First-principles data

AM05 gives an As dopant on a Si site (10-fold site) in RuPdSi4 (R-3m, #166) (25% As substitution) a density of states within about 0.4 eV of the Fermi level of 0.353 states/eV per atom. PBE+D3(BJ) gives a neutral vacancy on the S sublattice (site 2 of 4) in Hf3ZrS8 (P-3m1, #164) (calculated in a cell of 36 atoms) a mean outward shift of the defect site's first shell of neighbours of 0.322 Å and a largest shift of a host atom of 0.339 Å. DFT (r2SCAN) predicts that a neutral Se vacancy in Hf3S5Se (P3m1) (36-atom cell) (remark: doubtful: the moment doesn't fit the electron count, so bands are partly filled on this k-mesh) has a net spin moment of the cell of 1.775 μB and a largest spin moment on one atom of 0.270 μB. DFT (r2SCAN) predicts that a Pt dopant on a Ni site in TiNiSi4 (P4/mmm, #123) (1-in-4 replacement) has a substitution energy of -0.06 eV.